Computed values

Gd2O3, (11-20) film, about 7 Å thick, with Sc for the outermost Gd by HSE -> max. atomic spin moment m_s 6.843 Bohr magnetons
RbNiC2N2Cl (space group I4/mmm) by r2SCAN+rVV10 -> max. atomic spin moment m_s 1.628 Bohr magnetons
alpha-Sr2CuB2O6 by r²SCAN -> max. atomic spin moment m_s 0.663 Bohr magnetons
UPS(100) (space group P4/nmm, No. 129), slab thickness = 3.7 Å by HISS -> max. atomic spin moment m_s 2.328 Bohr magnetons
MnIr4 (space group I4/m), (001) surface, 3.8 Å film by GGA-PBEsol (remark: not the ground state) -> max. atomic spin moment m_s 3.483 Bohr magnetons
K2BaCuN6O12 (space group Fmmm, No. 69) by r2SCAN+D3(BJ) -> max. atomic spin moment m_s 0.554 Bohr magnetons
Li2MnTeO6 (space group R3, No. 146) by r2SCAN+rVV10 -> max. atomic spin moment m_s 2.603 Bohr magnetons
NaCr3O8 (space group C2/m, No. 12) by r2SCAN+rVV10 -> max. atomic spin moment m_s 2.383 Bohr magnetons
Ba2UCuO6(100) (space group I4/m, No. 87), slab thickness = 5.7 Å by r²SCAN (remark: doubtful: the result may have an error that comes from the set-up or the analysis) -> max. atomic spin moment m_s 0.531 Bohr magnetons
Fe3Co7Pd2 (space group Pmmm, No. 47), neutral point defect H_i, calculated in a cell of 36 atoms by GGA-PBEsol (remark: doubtful: two programs disagree under PBEsol) -> max. atomic spin moment m_s 2.754 Bohr magnetons
BaLa4FeCu4O13 (space group P4/m, No. 83) by HSEsol -> max. atomic spin moment m_s 4.029 Bohr magnetons
Sr2FeO3Br (space group P4/nmm, No. 129), two-dimensional (2D) nanosheet, number of layers: 1 by HSE06+D3(BJ) -> max. atomic spin moment m_s 4.155 Bohr magnetons
PdNiF2 (space group R-3m), (11-20) surface, 4.3 Å film by HSE -> max. atomic spin moment m_s 1.757 Bohr magnetons
Y2VO5 (space group C2/c, No. 15) by r2SCAN+rVV10 -> max. atomic spin moment m_s 0.688 Bohr magnetons
Sc2Cr2CSi2 (space group C2/m), (100) surface, 12.7 Å film by GGA-PBEsol (remark: doubtful) -> max. atomic spin moment m_s 2.064 Bohr magnetons
C3N (space group Cmmm), neutral C vacancy (site 1 of 2), 32-atom cell by r2SCAN+D4 (remark: doubtful: differences from other cells or methods may come from unequal k-meshes, smearings or other settings) -> max. atomic spin moment m_s 0.422 Bohr magnetons
Ti2VSn2S10 (space group C2/m), sheet, 2 layers by HSE06+D3(BJ) -> max. atomic spin moment m_s 1.067 Bohr magnetons
CoC4N2H4Cl2 (space group Cmmm, No. 65), two-dimensional (2D) nanosheet, number of layers: 1 by HSE -> max. atomic spin moment m_s 2.666 Bohr magnetons
ilmenite-type lithium niobate (space group R-3, No. 148), point defect Re_Nb, 1 out of 8 by r²SCAN (remark: doubtful) -> max. atomic spin moment m_s 1.011 Bohr magnetons
RbHS (space group P21/m), neutral H vacancy, 36-atom cell by B1WC (remark: doubtful: differences from other cells or methods may come from unequal k-meshes, smearings or other settings) -> max. atomic spin moment m_s 0.502 Bohr magnetons
U3Pd3Sb4 (space group I-43d, No. 220) by GGA-PBEsol -> max. atomic spin moment m_s 1.919 Bohr magnetons
Fe3Te8 (space group R-3, No. 148) by HSE -> max. atomic spin moment m_s 2.118 Bohr magnetons
scheelite-type europium orthovanadate(001), slab thickness = 5.7 Å by HSE -> max. atomic spin moment m_s 5.943 Bohr magnetons
ordered Mg0.25Zn0.75O (space group Pmc21, No. 26), point defect P_O (site 3 of 4), 1 out of 16 by mBEEF -> max. atomic spin moment m_s 0.278 Bohr magnetons
CuCr4AlSe8 (space group F-43m, No. 216) by DFT-LDA -> max. atomic spin moment m_s 2.766 Bohr magnetons
MgMnSe2O8 (space group I-4m2, No. 119) by MVS -> max. atomic spin moment m_s 4.593 Bohr magnetons
ZnRhF6 (space group R-3), (10-10) surface, 7.2 Å film by HSE -> max. atomic spin moment m_s 0.677 Bohr magnetons
RbAmCO5 (space group P63/mmc, No. 194) by r²SCAN -> max. atomic spin moment m_s 3.454 Bohr magnetons
Cu3Nb2O8 (space group P-1, No. 2), point defect Rh_Nb, 1 out of 4 by r²SCAN (remark: not the ground state; doubtful) -> max. atomic spin moment m_s 0.661 Bohr magnetons
Y2MnAuC (space group P4/mmm, No. 123), point defect O_C, 1 out of 6 by r²SCAN (remark: doubtful: the result may have an error that comes from the set-up or the analysis) -> max. atomic spin moment m_s 3.201 Bohr magnetons
HfNb2Cr2N5 (space group R3m, No. 160), point defect Co_Cr (site 1 of 2), 1 out of 8 by r2SCAN+rVV10 -> max. atomic spin moment m_s 2.522 Bohr magnetons
Rb3MnH5 (space group I4/mcm, No. 140) by HLE17 (remark: not the ground state) -> max. atomic spin moment m_s 4.447 Bohr magnetons